First-principles data

PBE gives a (100)-oriented surface of indium bismuthide (InBi) (P4/nmm, tetragonal) (film thickness 7.4 Å) (remark: doubtful) a density of states within about 0.2 eV of the Fermi level of 0.571 states/eV per atom.

r2SCAN+rVV10 predicts that a two-dimensional structure of α-tin monoxide (N = 2 layers) has an ionization energy of 4.70 eV. Experiment gives SnO (P4/nmm) an ionisation energy of 4.65 eV (film, p-type, measured in air, photoelectron spectroscopy in air).